r2SCAN molecular dynamics gives one impact of a neutral 25 eV Kr atom on adsorbate-free W(110) (incident along the normal, on a line that passes 0.87 Å from W at the top and 0.84 Å from W 2.1 Å below the top, slab at 0 K) (remark: one trajectory, not a mean) a largest depth attained by Kr along the inward normal from the uppermost host atom (negative above it) of -1.20 Å, a minimum over time of the distance from the projectile to the nearest W atom of 1.73 Å and a highest recoil energy among the slab's tungsten atoms of 10.32 eV.